r²SCAN+rVV10 gives a neutral Ge atom on Si's site in hydrogen-passivated silicon (001) 2×1 surface at −1.5% strain parallel to the surface (2.29 nm² supercell) (remark: this method missed its lab check) a layer-9-to-layer-6 segregation energy, negative values favour segregation of 0.00 eV.